First-principles data

With PET-OMat-S+D3(BJ) (machine-learned potential), we obtain for PSeBr (space group R3m) (remark: without LO-TO splitting) a highest phonon wavenumber at q = 0 (without LO–TO splitting) of 370 cm^-1.
With PBEsol, we obtain for Cl₄H₂NaRb (space group I422) (remark: without LO-TO splitting) a highest phonon wavenumber at q = 0 (without LO–TO splitting) of 1007 cm^-1.
With PBEsol, we obtain for BeHg4Se5 (space group I-4) (-2% biaxial strain in the (001) plane) (remark: without LO-TO splitting) a highest phonon wavenumber at q = 0 (without LO–TO splitting) of 459 cm^-1.
Calculations on LiOSY (space group P4/nmm) with PBEsol (remark: without LO-TO splitting) yield a highest phonon wavenumber at q = 0 (without LO–TO splitting) of 549 cm^-1.
Calculations on GdGaAl3 (space group I4mm) with SevenNet-l3i5 (machine-learned potential) (remark: without LO-TO splitting) yield a highest phonon wavenumber at q = 0 (without LO–TO splitting) of 375 cm^-1.
With PBEsol, we obtain for CuIr₂Ru (space group Fm-3m) (remark: without LO-TO splitting) a highest phonon wavenumber at q = 0 (without LO–TO splitting) of 200 cm^-1.
With BEEF-vdW, we obtain for AuSb (space group Cmcm) (remark: without LO-TO splitting) a highest phonon wavenumber at q = 0 (without LO–TO splitting) of 142 cm^-1.
Calculations on Co₂YZn (space group R3m) with PBEsol (remark: without LO-TO splitting) yield a highest phonon wavenumber at q = 0 (without LO–TO splitting) of 248 cm^-1.
Calculations on Cd₄S₅Te₂Zn₃ (space group R3m) with Stillinger-Weber (force field) (remark: without LO-TO splitting) yield a highest phonon wavenumber at q = 0 (without LO–TO splitting) of 431 cm^-1.
With r2SCAN, we obtain for Cl₆Cs₂IrNa (space group P-3m1) (remark: without LO-TO splitting) a highest phonon wavenumber at q = 0 (without LO–TO splitting) of 308 cm^-1.
With PBEsol, we obtain for AuCuLu₁₀ (space group I4/mmm) (+2.4% uniaxial strain along [001], other dimensions held) (remark: without LO-TO splitting) a highest phonon wavenumber at q = 0 (without LO–TO splitting) of 117 cm^-1.
Calculations on VNi (space group P21/m) with SevenNet-l3i5 (machine-learned potential) (remark: without LO-TO splitting) yield a highest phonon wavenumber at q = 0 (without LO–TO splitting) of 278 cm^-1.
With PET-OMAD-S (machine-learned potential), we obtain for NaCl-type AsSn (remark: without LO-TO splitting) a highest phonon wavenumber at q = 0 (without LO–TO splitting) of 95 cm^-1.
With PBEsol, we obtain for Al₂PSb (space group R3m) (at 4 GPa) (remark: without LO-TO splitting) a highest phonon wavenumber at q = 0 (without LO–TO splitting) of 442 cm^-1.
Calculations on Cs4Mg2Pb2As3P (space group Fmm2) (on the lattice of Cs4Mg2Cd2As3P) with PBEsol (remark: without LO-TO splitting) yield a highest phonon wavenumber at q = 0 (without LO–TO splitting) of 237 cm^-1.
With PET-MAD-S 1.6 (machine-learned potential), we obtain for PbCdSn2Se4 (space group P2/m) (-0.75% uniaxial strain along [100]) (remark: without LO-TO splitting) a highest phonon wavenumber at q = 0 (without LO–TO splitting) of 149 cm^-1.